With DFT (r2SCAN), we obtain for Ba3Cu2Ga2 (No. 12) a plasma frequency of 2.10 eV, a rms Fermi velocity of 2.77 ×10⁵ m/s, a resistivity times mean free path of 35.7 ×10⁻¹⁶ Ω m², a lowest plasma frequency of 1.75 eV, a highest plasma frequency of 2.54 eV and a resistivity times mean free path along best axis of 26.7 ×10⁻¹⁶ Ω m². Calculations on TaPd4Au4 (No. 139) with DFT (r2SCAN) yield a permittivity at 633 nm (ε1) of -3.5 and a permittivity at 633 nm (ε2) of 30. Calculations on Mg6Ir2Cu (No. 164) with DFT (r2SCAN) yield an interband ε2 (3 eV) of 12 and an interband ε2 (5 eV) of 4.6. With DFT (r2SCAN), we obtain for Au5Zn5Al2 (No. 166) (remark: metallic, and in good metals electrons carry most of the heat) a bulk over shear modulus of 6.24, a longitudinal sound speed of 3.39 km/s, a transverse sound speed of 1.23 km/s, a mean sound speed of 1.40 km/s, a Debye temperature of 164 K and a minimum lattice thermal conductivity of 0.50 W/(m K). Calculations on Ca2TiVO6 (No. 11) with r2SCAN+U yield a mean spins with what they induce (V) of 1 μB. With DFT (r2SCAN), we obtain for SrPdAuGa2 (No. 129) a states at the Fermi level per eV per atom of its element (Sr 4d) of 0.52, a states at the Fermi level per eV per atom of its element (Pd 4d) of 0.21, a states at the Fermi level per eV per atom of its element (Au 5d) of 0.10, a states at the Fermi level per eV per atom of its element (Ga 4s) of 0.056 and a states at the Fermi level per eV per atom of its element (Ga 4p) of 0.60. Calculations on La2MgRh2 (No. 71) with DFT (r2SCAN) yield an electrons per atom (filled shells, La 5d) of 2.2, a band centre from the Fermi level (filled shells, La 5d) of -2.18 eV, an electrons per atom (filled shells, La 4f) of 0.2, a band centre from the Fermi level (filled shells, La 4f) of -1.85 eV, an electrons per atom (filled shells, Rh 4d) of 8.5 and a band centre from the Fermi level (filled shells, Rh 4d) of -2.27 eV. Calculations on Ca3Sm2UP6 (No. 12) with hybrid DFT (HSE06) (remark: 4f levels left out) yield a calculated band gap of 1.24 eV. Calculations on K2Pu2SnS6 (No. 12) with r2SCAN+rVV10 yield a nearest neighbours (Sn–S) of 2.57 Å, a nearest neighbours (Pu–S) of 2.78 Å and a nearest neighbours (K–S) of 3.18 Å. With r2SCAN+rVV10 shifted to the HSE06 gap, we obtain for Mg3Te2Se (Cc) an onset of direct absorption at 1 per μm of 3.29 eV, a calculated onset above band gap of 0.09 eV, an onset of direct absorption at 10 per μm of 4.26 eV, a direct absorption at 589 nm of 0.00 per μm and an efficiency of an ideal solar cell 0.5 μm thick by direct absorption of 2.3 %. With DFT (r2SCAN), we obtain for VIrSi (No. 187) a plasma frequency of 4.20 eV, a rms Fermi velocity of 3.79 ×10⁵ m/s, a resistivity times mean free path of 11.9 ×10⁻¹⁶ Ω m², a lowest plasma frequency of 3.22 eV, a highest plasma frequency of 4.61 eV and a resistivity times mean free path along best axis of 10.4 ×10⁻¹⁶ Ω m². With DFT (r2SCAN), we obtain for CaPd2Au3 (No. 191) a resistivity times mean free path along worst axis of 17.3 ×10⁻¹⁶ Ω m². With r2SCAN+U, we obtain for Sr3Fe2IrO9 (No. 164) a mean Bader basin volume (Sr) of 15.9 Å³, a mean Bader basin volume (Fe) of 7.2 Å³, a mean Bader basin volume (Ir) of 10.2 Å³ and a mean Bader basin volume (O) of 12.4 Å³. With DFT (r2SCAN), we obtain for HoScS3 (No. 62) a mean Bader basin volume (Ho) of 15.4 Å³, a mean Bader basin volume (Sc) of 9.8 Å³ and a mean Bader basin volume (S) of 26.7 Å³. Calculations on La5O4F7 (No. 5) with DFT (r2SCAN) yield an energy above hull of 15 meV/atom, a cohesive energy of 6.55 eV/atom and a density of 6.01 g/cm³. With DFT (r2SCAN), we obtain for La4Ir2Sn3Ge2 (C2/m) an interband ε2 (3 eV) of 13 and an interband ε2 (5 eV) of 8.7. With DFT (r2SCAN), we obtain for LaGa2Al (C2/m) a unscreened plasma energy of free electrons of 2.67 eV, a least unscreened plasma energy over polarisations of 2.24 eV, a lowest plasmon of 13.58 eV, a sunlight absorbed by an opaque piece of 43 %, a daylight through a 10 nm film of 18 % and a width of hyperbolic range of 0.00 eV. Calculations on Cs2AgCmI6 (No. 225) with hybrid DFT (HSE06) yield a calculated least direct gap of 3.62 eV and a calculated band gap with spin-orbit coupling of 2.92 eV. Calculations on CsGdFeO3 (No. 11) with r2SCAN+U yield a volume of 18.9 Å³/atom. With DFT (r2SCAN), we obtain for LaRuIn (No. 12) a permittivity at 633 nm (ε1) of -1.9 and a permittivity at 633 nm (ε2) of 23. Calculations on ordered SrGa1.5Al2.5 (No. 72) with DFT (r2SCAN) yield an energy of formation of -0.38 eV/atom. With DFT (r2SCAN), we obtain for Pt8SiB2 (C2/m) an absorption of a small sphere in water (400 to 700 nm) of 15 μm²/μm³ and an absorption of a small sphere in water (700 to 1350 nm) of 4.8 μm²/μm³. Calculations on Cs2(OH)At (No. 11) with r2SCAN+rVV10 yield a volume of 34.7 Å³/atom. Calculations on ScTi2Zn6 (No. 191) with DFT (r2SCAN) yield a bulk modulus of 101 GPa. With DFT (r2SCAN), we obtain for LaMgGa2 (No. 62) a calculated band gap of 0.00 eV. With DFT (r2SCAN), we obtain for PtPb4 (P4/nbm) a states at the Fermi level of 0.47 per eV per atom. With DFT (r2SCAN), we obtain for MnCoSi2 (P21) a site moments (Mn) of 1.79 μB and a site moments (Co) of 0.45 μB. Calculations on Sc4Ti3O12 (No. 1) with DFT (r2SCAN) yield an electrons per atom (filled shells, Sc 3d) of 1.2, a band centre from the valence band top (filled shells, Sc 3d) of -2.65 eV, an electrons per atom (filled shells, Ti 3d) of 1.9, a band centre from the valence band top (filled shells, Ti 3d) of -3.06 eV, an electrons per atom (filled shells, O 2p) of 4.9 and a band centre from the valence band top (filled shells, O 2p) of -2.20 eV. Calculations on Cu2PuBr6 (No. 14) with r2SCAN+U+rVV10 yield an electrons per atom (filled shells, Cu 3d) of 9.8, a band centre from the valence band top (filled shells, Cu 3d) of -1.65 eV, an electrons per atom (filled shells, Pu 6d) of 2.3, an electrons per atom (filled shells, Pu 5f) of 5.0, a band centre from the valence band top (filled shells, Pu 5f) of -1.44 eV and an electrons per atom (filled shells, Br 4p) of 5.3. With r2SCAN+rVV10 shifted to the HSE06 gap, we obtain for BaErAgSe3 (No. 63) a refractive index at 589 nm (along a) of 2.80, a refractive index at 589 nm (along b) of 2.72 and a refractive index at 589 nm (along c) of 2.77. With DFT (r2SCAN), we obtain for Mg4Ag3Zn2 (No. 12) a width of hyperbolic range of 0.00 eV and a mean interband ε2 from 800 to 2500 nm of 30. Calculations on Sr(AsF6)2 (No. 221) with r2SCAN shifted to the HSE06 gap yield a refractive index at long wavelengths of 1.38, an electronic permittivity of 1.89, a refractive index at 589 nm of 1.38, a Abbe number of 94, an onset of direct absorption at 1 per μm of 8.10 eV and a calculated onset above band gap of 0.84 eV.